{"formula": "LaMgAuP₂", "sg": "P3m1", "xc": "r2SCAN + SOC", "remark": "The undoped crystal's own electrons and holes change the coefficient by 10 μV/K or more up to 10¹⁸ per cm³ at 600 K and up to 10¹⁹ at 900 K, and the second set's often at heavier doping and lower temperature too. Those values hang on the gap, and on giving electrons and holes the same relaxation time. r2SCAN usually makes a gap too narrow. HSE06 gives these bands a gap of 0.81 eV", "intrinsic σ/τ along the a axis at room temperature [×10¹⁸ per Ω m s]": 4.9e-05, "intrinsic σ/τ along the a axis at 600 K [×10¹⁸ per Ω m s]": 0.034, "intrinsic σ/τ along the a axis at 900 K [×10¹⁸ per Ω m s]": 0.40, "ratio of c-axis electrical conductivity to relaxation time at room temperature without doping [×10¹⁸ per Ω m s]": 4.9e-05, "ratio of c-axis electrical conductivity to relaxation time at 600 K without doping [×10¹⁸ per Ω m s]": 0.031, "ratio of c-axis electrical conductivity to relaxation time at 900 K without doping [×10¹⁸ per Ω m s]": 0.33}